DFT results

According to GGA-PBE, monoclinic TiBaO₂S [Pm] (-1.6% uniaxial deformation along [010]) has a hole mass (harmonic mean over directions) of 0.721 m_e, an energy relative to the unstrained cell of 1.371 meV/atom and a uniaxial stress, positive in tension of -1.453 GPa.